DFT results

We ran GGA-PBEsol on the (10-10) surface of 4H-SiC (space group P63mc) (5.3 Å film, hydrogen-capped) and found that its ionization potential (IP) is 5.08 eV. When trigonal Zn3CdMg2O6 (space group P31m) is calculated with SevenNet-0 (machine-learned potential), the ΔHf is -1.79 eV per atom.